formula; space group; method; remark; volume [Å³ per atom]
SnTiS2Se2; C2; PET-OMAD-S (machine-learned potential); doubtful: it relaxed to a cell whose proportions differ from the given one's by over 8%; 30